DFT results

According to r²SCAN on HSE06 geometries, the hydrogen interstitial complexed with substitutional chlorine on the oxygen site in m-zirconium(IV) oxide (q = -1, S = 1/2, 3-fold coordinated O site with a mean Zr–O distance of 2.09 Å, approximate C1 symmetry) has a spin population summed over all Cl atoms of 0.02 electrons, a spin population summed over all H atoms of 0.01 electrons, a spin population summed over all O atoms of 0.26 electrons and a spin population summed over all Zr atoms of 0.71 electrons.